{"compound": "Sr3CoNbN4", "space_group": "Pnna, #52", "method": "DFT-r2SCAN", "remark": "the magnetic order is undecided", "magnetic moment [μB per atom]": 0.00}
{"compound": "Sb2B3N3Te2S", "space_group": "P321, #150", "method": "r²SCAN+rVV10", "magnetic moment [μB per atom]": 0.00}
{"compound": "SiO2", "space_group": "C2, #5", "method": "DFT-r2SCAN", "magnetic moment [μB per atom]": 0.00}
{"compound": "Co4Ni4Pd", "space_group": "Cmcm, #63", "method": "DFT-r2SCAN", "magnetic moment [μB per atom]": 1.20}